Simulation summary

Q: What does DFT (r2SCAN) give for SrCu₂Si (R3̄m, #166)?
A: The ratio of the second-largest to the largest principal plasma energy is 1.

Task: estimate the r2SCAN+rVV10 result for KCu₂S₂ (P3̄m1, #164).
Answer: ratio of the second-largest to the largest principal plasma energy 1

Q: What does r2SCAN+rVV10 give for LiBe₂O₂ (R3̄m, #166)?
A: The ratio of the second-largest to the largest principal plasma energy is 1.

Q: What does DFT (r2SCAN) give for Na₅CN₂ (R3̄m, #166)?
A: The ratio of the second-largest to the largest principal plasma energy is 1.

Task: estimate the r2SCAN+rVV10 result for BaCuSb2 (P4/nmm).
Answer: ratio of the second-largest to the largest principal plasma energy 1

Q: What does DFT (r2SCAN) give for BiSn₂Te₂ (R3̄m, #166) (remark: only rough, in a semimetal)?
A: The ratio of the second-largest to the largest principal plasma energy is 1.

Q: What does DFT (r2SCAN) give for NaW₂O₆ (Fm3̄m, #225)?
A: The ratio of the second-largest to the largest principal plasma energy is 1, the imaginary part of the interband dielectric function averaged over 800–2500 nm is 0.3, the volume-normalized absorption cross-section of a small spherical particle in water, averaged over λ = 700–1350 nm is 49.2 μm² per μm³ and the volume-normalized absorption cross-section of a small spherical particle in water, averaged over λ = 400–700 nm is 3.6 μm² per μm³.

Task: estimate the DFT (r2SCAN) result for Li4MgGa (P6/mmm).
Answer: ratio of the second-largest to the largest principal plasma energy 1, imaginary part of the interband dielectric function averaged over 800–2500 nm 26.5, volume-normalized absorption cross-section of a small spherical particle in water, averaged over λ = 700–1350 nm 4.0 μm² per μm³ and volume-normalized absorption cross-section of a small spherical particle in water, averaged over λ = 400–700 nm 33.7 μm² per μm³